Simulation summary

Compound	Case	Functional	Remark	Quadrupole coupling C_Q of ¹⁷O [MHz]
amorphous InGaZnO<sub>4</sub> cooled from the melt at 270 K/ps	O atom (bonded to 1 In, 1 Ga and 1 Zn; 3.38 Å from the defect) at an O vacancy (charge 0; the missing O was bonded to 2 In, 1 Ga and 1 Zn; nearest metals Ga at 1.5 Å, Zn at 2.2 Å, In at 2.3 Å, In at 2.8 Å and Ga at 3.3 Å)	HSE06 on r2SCAN geometries	such values missed their lab check; a learned potential made the glass	5.46